DFT results

When a surface As atom (bonded to 3 Ga, and to Ru of the adsorbate; 0.1 Å below the adsorbate-free surface's top heavy atom) beside intact adsorbed RuO4 on bare GaAs (110) substrate (adsorbed at an areal density of 0.74/nm²) is calculated with r²SCAN ΔSCF on r²SCAN+rVV10 geometries (remark: its lab check passed, but had no case like this; partly dissociated, with a bond stretched by over 18%; a bond of the surface opens), the As 3d5/2 BE shift from the substrate signal is 0.48 eV, the ΔBE_initial(As 3d5/2) vs. substrate peak is 0.57 eV and the final-state term of ΔE_B(As 3d5/2) relative to the substrate peak is -0.09 eV.